Simulation summary

r2SCAN+rVV10 predicts that monoclinic MgSnO2(OH)2 (P2_1/c, #14) has a formation enthalpy of -1.94 eV atom⁻¹. r2SCAN gives tetragonal V5B2Te (I4/mcm, #140) a formation enthalpy of -0.49 eV atom⁻¹. PBE gives HfIr2Zn (Fm-3m) a crystallographic density Dx of 16.54 g/cm3, a crystal binding energy relative to isolated atoms of 6.25 eV atom⁻¹ and a Fermi-level density of states of 0.09 per eV per atom. PBE gives monoclinic BP3N6 (Cc, #9) (non-spin-polarized) a crystallographic density Dx of 3.22 g/cm3 and a crystal binding energy relative to isolated atoms of 5.17 eV atom⁻¹. DD-r2SCANH with spin-orbit coupling gives tetragonal SrBe2N2 (I4/mcm, #140) a calculated Eg of 3.80 eV. PBE predicts that orthorhombic TmNiAl2 (Cmcm, #63) has an elastic shear modulus of 59.2 GPa and a Young modulus of 147 GPa. r2SCAN+U predicts that Ho2V2O7 (Fd-3m) (remark: 4f levels left out) has a calculated Eg of 0.51 eV. PBE predicts that orthorhombic ordered YOBr0.5Cl0.5 (Pmma, #51) has a crystallographic density Dx of 4.06 g/cm3, an energy above the lowest-energy combination of other phases of 26 meV atom⁻¹ and a crystal binding energy relative to isolated atoms of 5.91 eV atom⁻¹.